compound, space group, case, functional, remark, A_iso(¹⁷⁷Hf) [MHz], ¹⁷⁷Hf anisotropic hyperfine parameter b (A∥ = a + 2b) [MHz]
polar orthorhombic HfO2, Pca2_1, "Si replacing Hf paired with Al replacing Hf (SiHf–AlHf), charge 0, spin 1/2, about C1 symmetry, nucleus: Hf with 7 O at 2.04 to 2.25 Å, 2.25 Å from the atom with the most spin", DD-PBE0 on HSE06 geometries, "a lower, rearranged state exists; the electron may be partly the host's own; the isotropic part lacks core polarization", -13.1, -0.51